At the PBE+D3(BJ) level, SnSi3O8 in Cmmm (-2.4% uniaxial strain along [001]) shows a calculated energy gap of 4.0 eV.
According to PBE, GaAlBN3 in P3m1 has a volume per atom of 9 Å^3/atom.